{"formula": "LaCu3S3", "sg": "R-3", "xc": "N12", "calculated largest Eg near the Fermi energy [eV]": 1.437, "calculated HOMO-LUMO energy gap ΔEHL [eV]": 1.437}
{"formula": "ordered AgCl0.5Br0.5", "sg": "Fmm2", "case": "(010)-oriented surface, d_slab = 17.7 Å", "xc": "DFT (r2SCAN)", "VBM depth below vacuum [eV]": 6.40}
{"formula": "BaRh2In", "sg": "R-3m", "case": "(11-20)-oriented surface, d_slab = 6.9 Å", "xc": "vdW-DF-C09", "remark": "doubtful: it includes the strain energy of another functional's geometry", "specific surface energy [J/m2]": 1.29}
{"formula": "Y5ScAsS5", "sg": "P1", "xc": "r2SCAN+SOC", "average DOS within approximately ±0.4 eV of the Fermi level [states/eV per atom]": 0.422, "energy of mixing ΔE_mix (reference states: Sc6AsS5 and Y6AsS5, both in space group C2/m) [meV per atom]": 11.83}
{"formula": "U2Ir2In", "sg": "P4/mbm", "case": "(100)-oriented surface, d_slab = 7.6 Å", "xc": "DFT (PBEsol)", "calculated band gap [eV]": 0.00}
{"formula": "Ir4Ni5", "sg": "I4/mmm", "case": "neutral vacant iridium site (Va_Ir), Ni-rich environment, 27 atoms per supercell", "xc": "DFT (r2SCAN)", "E_form [eV]": 2.06}
{"formula": "Pt3Te2", "sg": "R32", "xc": "DFT (PBEsol)", "ΔHf [eV/atom]": -0.23}
{"formula": "PtPd2Cu", "sg": "Cmcm", "xc": "EAM (force field)", "modulus of rigidity (Hill average) [GPa]": 59.16, "Hill Young's modulus EH [GPa]": 162.3, "polycrystalline Poisson's ratio ν (Hill average)": 0.372, "speed of sound (longitudinal, polycrystalline) [km s⁻¹]": 4.538, "transverse sound velocity vt of the polycrystalline aggregate [km s⁻¹]": 2.051, "Debye characteristic temperature from elastic data [K]": 286.3}
{"formula": "SrPt2GaAl", "sg": "I-4m2", "case": "(100)-oriented surface, d_slab = 6.3 Å", "xc": "TM", "remark": "doubtful: it includes the strain energy of another functional's geometry", "specific surface energy [J/m2]": 1.26}
{"formula": "Ba2Cu3AgO4", "sg": "C2/m", "xc": "SevenNet-0 (machine-learned potential)", "transverse sound velocity vt of the polycrystalline aggregate [km s⁻¹]": 1.916, "Debye characteristic temperature from elastic data [K]": 245.7}
{"formula": "MgLaSi2", "sg": "I4_1/amd", "case": "(110)-oriented surface, d_slab = 4.5 Å", "xc": "DFT (r2SCAN)", "specific surface energy [J/m2]": 1.07}
{"formula": "Li2RaGeTe4", "sg": "I-42m", "xc": "PET-MAD-S 1.6 (machine-learned potential)", "bulk modulus B0 [GPa]": 25}
{"formula": "FeSeS", "sg": "P2_13", "case": "(001)-oriented surface, d_slab = 13.8 Å", "xc": "hybrid DFT (HSE06)", "calculated band gap [eV]": 2.40}
{"formula": "ordered K0.2Na0.8I", "sg": "I4/mmm", "case": "(110)-oriented surface, d_slab = 9.8 Å", "xc": "PET-MAD-S 1.6+D3(BJ) (machine-learned potential)", "specific surface energy [J/m2]": 0.19}
{"formula": "MnPd4Cu4", "case": "(110)-oriented slab, thickness: approx. 11 Å, indexing: ordered cell, substitution: Ag for outermost Cu", "xc": "hybrid DFT (HSE06)", "calculated band gap [eV]": 0.00}
{"formula": "Nb6WRh", "sg": "I4/mmm", "case": "(100)-oriented surface, d_slab = 6.8 Å", "xc": "rev-vdW-DF2", "remark": "doubtful: it includes the strain energy of another functional's geometry", "specific surface energy [J/m2]": 2.70}